First-principles data

We ran r²SCAN on GaAgP₂Se₆ (space group C2) and found that its onset of strong absorption (10 per μm) is 2.396 eV, its reflectance at 589 nm is 29.63 %, its refractive index at 589 nm is 3.369, its extinction coefficient at 589 nm is 0.247, its refractive index at 193 nm is 2.511 and its extinction coefficient at 193 nm is 1.772.
We ran HSE06 on Au₂BaSiS₂Se₂ (space group P2₁2₁2) and found that its onset of strong absorption (10 per μm) is 3.527 eV, its reflectance at 589 nm is 18.72 %, its refractive index at 589 nm is 2.525, its extinction coefficient at 589 nm is 0.008, its refractive index at 193 nm is 2.276 and its extinction coefficient at 193 nm is 1.594.
When a magnesium-for-silicon substitution (site 2 of 4) in SiO₂ (space group P1) (1 in 8) is calculated with PBEsol, the onset of strong absorption (10 per μm) is 7.472 eV, the reflectance at 589 nm is 1.941 %, the refractive index at 589 nm is 1.188, the extinction coefficient at 589 nm is 0.242, the refractive index at 193 nm is 1.614 and the extinction coefficient at 193 nm is 0.023.
When Ba2ZnAsSb (space group Cmc21) is calculated with PBEsol, the onset of strong absorption (10 per μm) is 1.268 eV, the reflectance at 589 nm is 42.64 %, the refractive index at 589 nm is 4.013, the extinction coefficient at 589 nm is 1.690, the refractive index at 193 nm is 1.046 and the extinction coefficient at 193 nm is 1.869.
We ran PBEsol on Sn₂CdMgPb₂Se₆ (space group C2) (remark: doubtful: it relaxed to a cell whose proportions differ from the given one's by over 8%) and found that its onset of strong absorption (10 per μm) is 1.214 eV, its reflectance at 589 nm is 55.32 %, its refractive index at 589 nm is 5.335, its extinction coefficient at 589 nm is 2.763, its refractive index at 193 nm is 1.293 and its extinction coefficient at 193 nm is 1.868.
When ZrNa₂TeO₆ (space group R3̄) is calculated with r²SCAN+rVV10, the onset of strong absorption (10 per μm) is 4.953 eV, the reflectance at 589 nm is 10.63 %, the refractive index at 589 nm is 1.967, the extinction coefficient at 589 nm is 0.000, the refractive index at 193 nm is 2.488 and the extinction coefficient at 193 nm is 1.088.
We ran LC-ωPBE on ZrTiS₄ (space group C2/c) and found that its onset of strong absorption (10 per μm) is 6.414 eV, its reflectance at 589 nm is 16.85 %, its refractive index at 589 nm is 2.392, its extinction coefficient at 589 nm is 0.000, its refractive index at 193 nm is 3.763 and its extinction coefficient at 193 nm is 0.145.
When SrTe₃ (space group P4̄2₁m) is calculated with r²SCAN+rVV10, the onset of strong absorption (10 per μm) is 1.589 eV, the reflectance at 589 nm is 49.09 %, the refractive index at 589 nm is 4.533, the extinction coefficient at 589 nm is 2.236, the refractive index at 193 nm is 1.434 and the extinction coefficient at 193 nm is 1.760.